Computed values

formula, case, method, remark, C_Q(⁷¹Ga) [MHz], EFG asymmetry parameter η
"a-InGaZnO4 (low density, 4.75 g/cc)", "Ga atom (bonded to 4 O; 2.95 Å from the defect) at interstitial H (charge -1; as a hydroxyl; nearest metals Ga at 2.4 Å, Zn at 2.7 Å, In at 2.7 Å, In at 2.9 Å and Ga at 2.9 Å)", r2SCAN, "such values missed their lab check; a learned potential made the glass; it may ionize in a larger cell; metals trap two of the electrons, and in HSE06 such forms are almost never as stable as charge +1", 20.0, 0.66